dihafnium selenide(0001) [P6_3/mmc], d_slab = 12.2 Å / r²SCAN / average distance from each atom to its closest neighbor: 2.727 angstrom / film thickness (nucleus to nucleus): 9.804 angstrom / shortest interatomic distance: 2.720 angstrom
F6 Na1 Rb2 Tl1 [Fm-3m], neutral vacancy on the Tl sublattice (VTl), 40-site supercell / r²SCAN (remark: doubtful: the cell's symmetry or starting geometry may have kept it from a lower structure) / net spin magnetisation per cell: 3 μB / maximum local spin moment: 0.462 μB
Bi1 Sc2 Se1(10-10) [R-3m], d_slab = 6.9 Å / GGA-PBEsol / surface energy: 0.79 J m⁻²
Al4 Mo1 Ti1 [I-4m2], neutral vacancy on the Al sublattice (VAl) (next to 8 Al and 4 Mo), 48-site supercell / SG4 / DOS near EF (about ±0.4 eV): 0.633 states/eV per atom